Ag1 O12 P3 Sn2 (No. 167) / r²SCAN shifted to the HSE06 gap / direct absorption onset at α = 1 μm⁻¹: 5.47 eV / calculated onset–gap separation (E_onset − E_gap): 1.06 eV / direct absorption onset at α = 10 μm⁻¹: 7.27 eV / direct optical absorption coefficient α at λ = 589 nm: 0.00 per μm / photovoltaic efficiency limit of a 0.5 μm film from direct optical transitions: 0.0 %
Na1 O11 V6 (No. 36) / HSE06 / max abs(m) in V atomic spheres: 1.50 μB
ScIrZn (Cmcm) / r2SCAN / Sc 3d electron count per atom (filled states): 1.9 / occupied Sc 3d band center relative to the Fermi level: -2.17 eV / Ir 5d electron count per atom (filled states): 8.4 / occupied Ir 5d band center relative to the Fermi level: -2.54 eV / Zn 3d electron count per atom (filled states): 9.9 / occupied Zn 3d band center relative to the Fermi level: -7.39 eV
Cu5Au6Zn (P2/m) / r2SCAN / real relative permittivity (n² − k²) at 633 nm: -11 / imaginary relative permittivity (2nk) at 633 nm: 5.5
Ti3MoZn2 (Cmmm) / r2SCAN / Vzz(Mo): -2.97 ×10²¹ V/m² / asymmetry parameter of the electric field gradient at Mo: 0.96 / magnitude of the Mo quadrupole coupling constant: 1.58 MHz / maximum molybdenum nuclear quadrupole resonance (NQR) frequency: 0.420 MHz
Bi2 K3 O9 Pa1 (No. 164) / r2SCAN / K 3p electron count per atom (filled states): 6.0 / K 3p-band center vs. VBM (occupied states): -11.36 eV / Bi 6s electron count per atom (filled states): 1.0 / Bi 6s-band center vs. VBM (occupied states): -8.57 eV / Bi 6p electron count per atom (filled states): 1.1 / Bi 6p-band center vs. VBM (occupied states): -3.86 eV
Pb1 Pt1 Rb1 (No. 12) / r2SCAN / absorptive part of the interband relative permittivity at 3 eV: 7.7 / absorptive part of the interband relative permittivity at 5 eV: 5.1
cubic GdNiSb / r2SCAN / largest on-site spin moment (sphere-integrated): 7.04 μB